First-principles data

diamond cubic Si in Fd-3m, interstitial C next to interstitial H, charge 0, spin 1/2, about C1 symmetry, nucleus: Si with 1 C at 1.89 Å and 3 Si at 2.32 to 2.43 Å, 3.15 Å from the atom with the most spin | r2SCAN on HSE06 geometries | net spin on the atom (in its Voronoi cell) 0.017 electrons